Calculated properties

formula & symmetry & case & method & result \\
\hline
orthorhombic AgPt2Cu & Pmmm & - & SevenNet-0 (machine-learned potential) & volume per atom 15 Å³/atom \\
monoclinic PbCO2Cl & C2/m & ε_biax = -1% in the (010) plane & PBEsol & static dielectric constant κ 29 \\
orthorhombic Mg2Ga2PN & Imma & - & r²SCAN & DOS within ~0.4 eV of EF 0.181 states/eV per atom; highest Γ-point phonon frequency of the simulation cell 711.0 cm⁻¹ \\
trigonal Cd4Zn4S7Se & P3m1 & - & HSE06 & calculated minimum direct energy gap 1.772 eV \\